DFT results

With transition-state theory on ωB97M-V//r2SCAN+rVV10, we obtain for the reaction O-SiH2(NEt2)* + O3 → O-SiH(NEt2)(OOOH)* (oxidant's insertion; following O-H* + SiH2(NEt2)2 → O-SiH2(NEt2)* + HNEt2; the grafted Si is bonded to one O of the surface) on α-cristobalite SiO2(101) surface with a single-silanol density of 4.9 nm⁻² (1.63 nm² cell) (remark: not checked against measurements; a lower path may exist; one determinant describes ozone poorly) a log10 of the reaction rate per free site in s⁻¹ from the gas at 1 Torr and 100 °C of -3.0, a log10 of the reaction rate per free site in s⁻¹ from the gas at 1 Torr and 200 °C of -1.9, a log10 of the reaction rate per free site in s⁻¹ from the gas at 1 Torr and 300 °C of -1.1 and a log10 of the reaction rate per free site in s⁻¹ from the gas at 1 Torr and 400 °C of -0.6.